Computed values

BeSe (F-43m, #216), tensile loading in the [110] direction, uniaxial stress state | r2SCAN meta-GGA | strain energy at 15% tensile strain: 123.2 meV atom⁻¹ | strain energy at 17.5% tensile strain: 158.2 meV atom⁻¹ | strain energy at 20% tensile strain: 194.7 meV atom⁻¹ | strain energy at 22.5% tensile strain: 232.0 meV atom⁻¹ | strain energy at 25% tensile strain: 269.5 meV atom⁻¹ | strain energy at 27.5% tensile strain: 306.6 meV atom⁻¹
Ru (P63/mmc, #194), ordered S-for-Ru substitution (1 per 16 Ru sites), neutral Ru15S cell of symmetry Pm, in tension along [0001], other stresses relaxed | r2SCAN meta-GGA (remark: the cell distorts with no load, and only one orientation of that was followed) | strain energy at 1% tensile strain: 1.8 meV atom⁻¹ | strain energy at 2.5% tensile strain: 11.2 meV atom⁻¹ | strain energy at 5% tensile strain: 42.9 meV atom⁻¹ | strain energy at 7.5% tensile strain: 91.1 meV atom⁻¹ | strain energy at 8.8% tensile strain: 119.6 meV atom⁻¹ | strain energy at 9.4% tensile strain: 134.7 meV atom⁻¹
NiGe (Pnma, #62), structure type MnP, lattice parameters b < a < c, [010] tensile test under uniaxial stress conditions | r2SCAN meta-GGA | strain energy at 1% tensile strain: 0.5 meV atom⁻¹ | strain energy at 2.5% tensile strain: 3.0 meV atom⁻¹ | strain energy at 5% tensile strain: 11.7 meV atom⁻¹ | strain energy at 7.5% tensile strain: 25.9 meV atom⁻¹ | strain energy at 8.8% tensile strain: 35.0 meV atom⁻¹ | strain energy at 10% tensile strain: 45.3 meV atom⁻¹
Ge (Fd-3m, #227), ordered Ti-for-Ge substitution (1 per 16 Ge sites), Ge15Ti (F-43m), uncharged cell, pure shear stress on (111) along [11-2], other stresses zero | r2SCAN meta-GGA | strain energy at 1.4% shear strain: 0.5 meV atom⁻¹ | strain energy at 3.5% shear strain: 3.0 meV atom⁻¹ | strain energy at 7% shear strain: 11.8 meV atom⁻¹ | strain energy at 10.5% shear strain: 25.8 meV atom⁻¹ | strain energy at 14% shear strain: 44.2 meV atom⁻¹ | strain energy at 17.5% shear strain: 66.3 meV atom⁻¹
NbN (Fm-3m, #225), (111)[-1-12] shear loading, all other σ_ij = 0 | r2SCAN meta-GGA (remark: in r2SCAN the structure is unstable, or nearly so, even before it's strained) | strain energy at 35% shear strain: 400.9 meV atom⁻¹
AlN (F-43m, #216), tensile loading in the [100] direction, uniaxial stress state | r2SCAN meta-GGA (remark: past the first instability in r2SCAN) | strain energy at 22.5% tensile strain: 413.8 meV atom⁻¹ | strain energy at 25% tensile strain: 513.9 meV atom⁻¹ | strain energy at 27.5% tensile strain: 623.3 meV atom⁻¹ | strain energy at 30% tensile strain: 741.4 meV atom⁻¹ | strain energy at 32.5% tensile strain: 867.1 meV atom⁻¹ | strain energy at 35% tensile strain: 999.6 meV atom⁻¹
Pd2Si (P-62m, #189), Fe2P-type, uniaxial tension along [10-10], other stress components relaxed | r2SCAN meta-GGA (remark: past the first instability in r2SCAN) | strain energy at 20% tensile strain: 120.4 meV atom⁻¹ | strain energy at 22.5% tensile strain: 143.1 meV atom⁻¹ | strain energy at 25% tensile strain: 165.7 meV atom⁻¹ | strain energy at 27.5% tensile strain: 188.0 meV atom⁻¹ | strain energy at 30% tensile strain: 210.1 meV atom⁻¹ | strain energy at 32.5% tensile strain: 232.2 meV atom⁻¹
LiF (Fm-3m, #225), tensile loading in the [100] direction, uniaxial stress state | r2SCAN meta-GGA (remark: past the first instability in r2SCAN) | strain energy at 10% tensile strain: 19.3 meV atom⁻¹ | strain energy at 12.5% tensile strain: 27.7 meV atom⁻¹ | strain energy at 15% tensile strain: 36.5 meV atom⁻¹ | strain energy at 17.5% tensile strain: 45.4 meV atom⁻¹ | strain energy at 20% tensile strain: 54.3 meV atom⁻¹ | strain energy at 22.5% tensile strain: 63.1 meV atom⁻¹
NiSi2 (Fm-3m, #225), fluorite structure, (001)[110] shear, other stress components relaxed | r2SCAN meta-GGA | strain energy at 21% shear strain: 132.5 meV atom⁻¹ | strain energy at 24.5% shear strain: 175.1 meV atom⁻¹ | strain energy at 28% shear strain: 222.4 meV atom⁻¹
RuSi (Pm-3m, #221), under uniaxial compression along [111], all other stress components relaxed | r2SCAN meta-GGA (remark: past the first instability in r2SCAN) | stored elastic energy at 24% strain in compression: 2137.9 meV atom⁻¹ | stored elastic energy at 26% strain in compression: 2746.7 meV atom⁻¹ | stored elastic energy at 28% strain in compression: 3475.6 meV atom⁻¹ | stored elastic energy at 30% strain in compression: 4345.2 meV atom⁻¹